The (110) surface of inverse Heusler Mn2CoSi (thickness t = 6.0 Å) was studied in PBE (remark: doubtful), where its DOS within ~0.2 eV of E_F equals 1.050 states/eV per atom, its degree of spin polarisation around E_F equals 1.09 % and its maximum local spin moment equals 2.776 μ_B.

Measurements on undoped SiO2 (amorphous, fused silica) find a band gap of 9.0 eV (298 K). F on the O site in beta-cristobalite SiO2 (space group I-42d) (1/16 substitution) was studied in PBE, where its theoretical maximum bandgap in the neighbourhood of the Fermi energy equals 4.927 eV and its theoretical HOMO-LUMO gap equals 0.000 eV.

The (110) surface of B2 YRh (thickness t = 12.0 Å) was studied in PBE, where its DOS within ~0.2 eV of E_F equals 0.653 states/eV per atom.

The (10-10) surface of ordered Si0.5Ge0.5 (space group P63mc) (13.6-Å-thick slab passivated with hydrogen) was studied in PBE (remark: doubtful: it includes the strain energy of another functional's geometry), where its surface formation energy with respect to the bulk and H2 molecules equals 0.209 J m-2.